Ba2BiSbO6 in R-3 by r2SCAN meta-GGA → quadrupole coupling size (Bi) 3.60 MHz, highest NQR line (Bi) 0.600 MHz, field gradient Vzz (Sb) 0.135 ×10²¹ V/m², field gradient's asymmetry (Sb) 0.00, quadrupole coupling size (Sb) 1.78 MHz, highest NQR line (Sb) 0.533 MHz
PdC$_8$O$_2$N$_2$H$_{10}$I$_2$ in P$\bar{1}$ by r2SCAN+rVV10 → quadrupole coupling size (O) 8.43 MHz, highest NQR line (O) 2.53 MHz, field gradient Vzz (I) 58.6 ×10²¹ V/m², field gradient's asymmetry (I) 0.18, quadrupole coupling size (I) 974 MHz, highest NQR line (I) 290 MHz
RbEuPS$_4$ in P2$_1$/m by r2SCAN+rVV10 → quadrupole coupling size (Eu) 197 MHz, highest NQR line (Eu) 57.3 MHz, field gradient Vzz (P) 0.84 ×10²¹ V/m², field gradient's asymmetry (P) 0.37
Ba$_5$Pd$_2$Sb in I4/mcm by r2SCAN meta-GGA → quadrupole coupling size (Sb) 17.8 MHz, highest NQR line (Sb) 5.33 MHz
TiV2MoO6 in R3 by r2SCAN+U → quadrupole coupling size (Mo) 0.355 MHz, highest NQR line (Mo) 0.107 MHz
Rb2LiMnBr5 in Cmc21 by r2SCAN+U+rVV10 → quadrupole coupling size (Mn) 28.3 MHz, highest NQR line (Mn) 8.03 MHz
MnZrTe$_3$ in P2$_1$/m by r2SCAN+rVV10 → quadrupole coupling size (Zr) 22.3 MHz, highest NQR line (Zr) 6.32 MHz
TlCeTeS in R3m by r2SCAN+rVV10 → quadrupole coupling size (S) 1.28 MHz, highest NQR line (S) 0.638 MHz
CsLiUBr$_6$ in P$\bar{3}$1c by r2SCAN+U → quadrupole coupling size (Li) 0.0069 MHz, highest NQR line (Li) 0.0035 MHz, field gradient Vzz (Br) 8.48 ×10²¹ V/m², field gradient's asymmetry (Br) 0.68, quadrupole coupling size (Br) 63.3 MHz, highest NQR line (Br) 34.0 MHz
Ba$_2$BeN$_2$ in I4/mmm by r2SCAN meta-GGA → quadrupole coupling size (Be) 2.09 MHz, highest NQR line (Be) 1.05 MHz, field gradient Vzz (N) -1.17 ×10²¹ V/m², field gradient's asymmetry (N) 0.00, quadrupole coupling size (N) 0.581 MHz, highest NQR line (N) 0.435 MHz
LaCrSi in Pnma by r2SCAN meta-GGA → quadrupole coupling size (Cr) 3.26 MHz, highest NQR line (Cr) 1.80 MHz, field gradient Vzz (Si) 1.52 ×10²¹ V/m², field gradient's asymmetry (Si) 0.11
NiPu$_2$ZrS$_5$ in Cmc2$_1$ by r2SCAN meta-GGA → quadrupole coupling size (Zr) 17.1 MHz, highest NQR line (Zr) 4.69 MHz
CaLaCu$_2$ in P2$_1$/m by r2SCAN meta-GGA → quadrupole coupling size (La) 28.6 MHz, highest NQR line (La) 6.11 MHz
Mg3RuRh2Ga3 in P-62m by r2SCAN meta-GGA → quadrupole coupling size (Ru) 59.5 MHz, highest NQR line (Ru) 17.9 MHz, field gradient Vzz (Rh) -1.85 ×10²¹ V/m², field gradient's asymmetry (Rh) 0.00, field gradient Vzz (Ga) -7.70 ×10²¹ V/m², field gradient's asymmetry (Ga) 0.73
BaSrMgSbAs in Cmc2$_1$ by r2SCAN+rVV10 → quadrupole coupling size (As) 47.8 MHz, highest NQR line (As) 25.6 MHz
Mg$_{30}$CoCrO$_{32}$ in P4/mmm by r2SCAN+U → quadrupole coupling size (Cr) 16.6 MHz, highest NQR line (Cr) 8.31 MHz